DFT results

According to DFT-PBEsol, Al2Si2O7 in C2/m has a calculated smallest direct gap of 5.407 eV. According to HISS+SOC, Ba2ReH7 in Cm (+0.8% biaxial strain in the (001) plane) has a calculated smallest direct gap of 2.932 eV. At the evGW0@r2SCAN level, TlRb₂I₃ in #71 (+1.5% biaxial strain in the (001) plane) shows a calculated smallest direct gap of 5.720 eV. According to GW (G0W0 from HSE06), CaSbO₂Cl in #11 (+2% biaxial strain in the (001) plane) has a calculated smallest direct gap of 5.860 eV. According to DFT-r2SCAN, Al₅ScN₆ in #156 (-3% biaxial strain in the (0001) plane) has a calculated smallest direct gap of 3.283 eV. Experimentally, MgO (Fm-3m) has a band gap of 8.0 eV (rock-salt, approximate value). According to AM05, periclase (magnesia) has a calculated smallest direct gap of 4.699 eV. At the DFT-HSE06 level, tetragonal barium peroxide in #139 (-4.5% biaxial strain in the (110) plane) shows a calculated smallest direct gap of 3.723 eV, an energy relative to the unstrained cell of 39.25 meV/atom and a mean in-plane stress, positive in tension of -9.292 GPa. According to HSE03+SOC, AuK₅O₂Se in #123 has a calculated smallest direct gap of 2.408 eV, a hole mass (harmonic mean over directions) of 2.184 m_e, a shear modulus (Hill average) of 12.17 GPa, a Young's modulus (Hill average) of 31.53 GPa, an elastic constant C11 of 46.75 GPa and an elastic constant C12 of 8.15 GPa. At the DFT-HSE06 level, CdMg₃O₄ in #12 (on the lattice of Mg3ZnO4) shows a calculated smallest direct gap of 5.051 eV. According to HSE06+D3(BJ), PtNa₂I₆ in #148 (+1.5% uniaxial strain along [11-20]) has a calculated smallest direct gap of 1.995 eV, an energy relative to the unstrained cell of 0.503 meV/atom and a uniaxial stress, positive in tension of 0.326 GPa. According to PBEsol0, AlBAs₂ in #160 (-1% biaxial strain in the (0001) plane) has a calculated smallest direct gap of 2.012 eV. According to DFT-r2SCAN, Al₃InSb₄ in #121 (-1% biaxial strain in the (100) plane) has a calculated smallest direct gap of 1.460 eV. At the GLLB-SC level, BaMg₂AsBi in #156 shows a calculated smallest direct gap of 1.554 eV. According to DFT-HSE06, RbLaS2 in R3m has a calculated smallest direct gap of 3.794 eV. According to DD-PBE0, In2Si2O7 in C2/m (+2% uniaxial strain along [001], other dimensions held) has a calculated smallest direct gap of 6.043 eV. According to DFT-HSE06, Ga₅C₃N in #186 (on the lattice of Al5C3N) has a calculated smallest direct gap of 1.677 eV.